Calculated properties

Compound & Symmetry & Theory & Result \\
\hline
Ba1 Cu1 F1 S1 & P4/nmm & r2SCAN, quasi-harmonic to first order & r²SCAN orientation-averaged coefficient of linear thermal expansion at room temperature 22.9 10⁻⁶/K; thermodynamic Gruneisen parameter γth at room temperature from the r2SCAN meta-GGA 2.19; r2SCAN thermal pressure coefficient at room temperature 4.47 MPa/K \\
B2 Ta2 Ti1 & P4/mbm & r2SCAN, quasi-harmonic to first order & r²SCAN orientation-averaged coefficient of linear thermal expansion at room temperature 5.6 10⁻⁶/K; mean linear CTE (300–1000 K, r2SCAN) 6.7 10⁻⁶/K; thermodynamic Gruneisen parameter γth at room temperature from the r2SCAN meta-GGA 1.48; r2SCAN thermal pressure coefficient at room temperature 4.04 MPa/K \\
scheelite HfGeO4 & - & r2SCAN, quasi-harmonic to first order & r²SCAN orientation-averaged coefficient of linear thermal expansion at room temperature 4.7 10⁻⁶/K; mean linear CTE (300–1000 K, r2SCAN) 6.0 10⁻⁶/K; thermodynamic Gruneisen parameter γth at room temperature from the r2SCAN meta-GGA 1.13; r2SCAN thermal pressure coefficient at room temperature 3.24 MPa/K \\
B10 Cs2 Na2 O17 & C2/c & r2SCAN+rVV10, quasi-harmonic to first order & r²SCAN orientation-averaged coefficient of linear thermal expansion at room temperature 11.8 10⁻⁶/K; thermodynamic Gruneisen parameter γth at room temperature from the r2SCAN meta-GGA 0.63; r2SCAN thermal pressure coefficient at room temperature 1.20 MPa/K; αa (300 K, r2SCAN) 10.1 10⁻⁶/K; linear thermal expansion coefficient along the b axis at room temperature (r2SCAN) 3.0 10⁻⁶/K; axial thermal expansivity (1/c)(dc/dT) at room temperature from the r2SCAN meta-GGA 12.1 10⁻⁶/K \\
SrBi2O6 & P-31m & r2SCAN, quasi-harmonic to first order & r²SCAN orientation-averaged coefficient of linear thermal expansion at room temperature 7.1 10⁻⁶/K; mean linear CTE (300–1000 K, r2SCAN) 8.2 10⁻⁶/K; thermodynamic Gruneisen parameter γth at room temperature from the r2SCAN meta-GGA 0.74; r2SCAN thermal pressure coefficient at room temperature 1.52 MPa/K; αa (300 K, r2SCAN) 5.0 10⁻⁶/K; linear thermal expansion coefficient along the b axis at room temperature (r2SCAN) 5.0 10⁻⁶/K \\